DFT results

formula & space group & system & method & remark & result \\
\hline
otherwise H-covered 4H-SiC(0001) & - & reaction CH3Cl(g) → CH3* + Cl* (dissociative adsorption) at two neighbouring top atoms (bare Si and bare Si), 0.98 nm² cell & HSE06-D3(BJ)//r2SCAN+rVV10 & r2SCAN+rVV10 missed its lab check on barriers; a spin crossing wasn't calculated & ΔE‡ (from the adsorbed state) 0.38 eV; reverse activation energy 5.01 eV; max(E$_j$ − E$_i$) over all states i and later states j of the reaction path 0.38 eV \\
gas-phase dissociation Al(C5Me5)⁺ → Al⁺ + C5Me5 & - & - & ωB97M-V//ωB97X-D3(BJ) & not checked against measurements & dissociation energy at 0 K 2.42 eV \\
Al(CH$_3$)$_3$Cl/Rh(211) adsorption system & - & - & optB88-vdW//rev-vdW-DF2 & the same calculation in rev-vdW-DF2 missed its lab check; a pose with a barely broken bond is lower; some starts fell apart, so it may be short-lived & formation energy taking Al(s), CH$_4$(g), HCl(g) and H$_2$(g) as the reference states -0.91 eV \\
cubic W & Im-3m, No. 229 & Cu substituting for W at the (112) coherent twin boundary & r2SCAN & not checked against measurements & segregation energy at the site closest to the fault plane (negative = bound) 0.007 eV; ΔE$_{seg}$ (most favorable site near the fault, negative = segregation favored) -0.537 eV \\
InGaZnO$_4$ with an amorphous structure & - & Ga atom (with a share of the trapped electrons; neighbours O at 1.85, 1.93 and 1.97 Å; nearest metal Zn at 2.42 Å; 1.53 Å from the defect) at an O vacancy (charge 0; the missing O was bonded to 1 Ga and 3 Zn; nearest metals Ga at 1.5 Å, Zn at 1.5 Å, Zn at 2.6 Å, Zn at 2.7 Å and Ga at 3.6 Å) & HSE06 ΔSCF on r2SCAN geometries & not checked against measurements; a learned potential made the glass & Ga 2p core-level binding energy shift relative to the Ga average in the defect-free film -0.29 eV \\
Nb adatom on a free-standing 1H-MoS$_2$ monolayer with a nearest-neighbour S divacancy in the top layer & - & where the adatom comes to rest after approaching the upper face & r2SCAN+rVV10 & this method missed its lab check & z − z$_{mid}$, with z$_{mid}$ the mid-plane of the sheet 1.90 angstrom \\
single hydrogen atom at an oxygen vacancy site in amorphous In-Ga-Zn oxide, cation ratio In:Ga:Zn = 1:1:4 & - & avg. over sites & HSE06 (relaxed in HSE06) & a learned potential made the glass; not checked against measurements; the RPA puts such levels lower in energy; some of its traps are shallow in r2SCAN, and may ionise in a larger cell & (+1/-1) thermodynamic transition level below the conduction band edge -0.66 eV; +1/-1 defect level depth below the conduction band edge (positive = below E$_C$), after any hop to a lower-energy site in each charge state -0.72 eV \\
surface reaction SiClF$_3$* → SiClF$_2$* + F* on the Si-terminated MnP-type RhSi(011) surface (axes b < a < c) & - & - & RPBE//rev-vdW-DF2 & the reactant is unbound in this method, so this means little & transition-state energy relative to the adsorbed reactant 1.06 eV \\